First-principles data

HSE06-D3(BJ) on r2SCAN+rVV10 geometries predicts that one Ar atom on free-standing graphene with a trivacancy (remark: r2SCAN+rVV10 missed its lab check on the few such cases measured; assumes that the spin changes freely; partly strain, at r2SCAN+rVV10's lattice constant) has a barrier to pass through the sheet from its physisorption well of 4.75 eV.